Crystal; Symmetry; System; Method; Result
Mg1 Rh6 W1; P4/mmm; Mo dopant on a W site, substitution level 1/4; PBEsol; density of states within about 0.4 eV of the Fermi level 0.847 states/eV per atom
Ag5 Cu4; P3̄m1; neutral Ag monovacancy (site 3 of 3), periodic cell with 36 atoms; r2SCAN; density of states within about 0.4 eV of the Fermi level 0.279 states/eV per atom
N1 Pd1 Ti2; P6₃/mmc; neutral Pd self-interstitial, periodic cell with 32 atoms; PBEsol; density of states within about 0.4 eV of the Fermi level 0.722 states/eV per atom
Cu2 Ta1 Zn3; P4/mmm; neutral Zn antisite on the Ta site, periodic cell with 24 atoms; HISS; density of states within about 0.4 eV of the Fermi level 0.268 states/eV per atom
Ca3 Ni2 Sb4 Zn2; P3̄m1; neutral Sb monovacancy (4-fold site), periodic cell with 33 atoms; LDA; density of states within about 0.4 eV of the Fermi level 0.504 states/eV per atom
Bi1 Fe1 O4; Cmmm; neutral H interstitial, periodic cell with 24 atoms; HSE06; "density of states within about 0.4 eV of the Fermi level 0.070 states/eV per atom; spin polarisation near the Fermi level -63.50 %; net spin moment of the cell 19.29 μB; largest spin moment on one atom 4.173 μB"
Sc5 Se4; I4/m; -; HISS; density of states within about 0.4 eV of the Fermi level 0.643 states/eV per atom
Ta1 Ti1 W2; P4mm; neutral Ti monovacancy, periodic cell with 32 atoms; PBEsol; density of states within about 0.4 eV of the Fermi level 1.011 states/eV per atom
Co3 Rh3 Ti1 W1; P4̄m2; -; r2SCAN; density of states within about 0.4 eV of the Fermi level 0.727 states/eV per atom
Hf2 Lu5 N8 Sc1; Immm; -; PBEsol; "density of states within about 0.4 eV of the Fermi level 0.149 states/eV per atom; energy of mixing from Sc3HfN4 and Lu3HfN4 in the Cmmm structure 14.96 meV/atom"
Al1 C1 Ti2; R3m; vanadium dopant on a Ti site (site 1 of 2), substitution level 1/14; HSE06; density of states within about 0.4 eV of the Fermi level 0.294 states/eV per atom
corundum-type V₂O₃; R3̄c; Mn dopant on a vanadium site, substitution level 1/16; r2SCAN; "density of states within about 0.4 eV of the Fermi level 0.450 states/eV per atom; spin polarisation near the Fermi level 99.29 %; net spin moment of the cell 34 μB; largest spin moment on one atom 4.040 μB"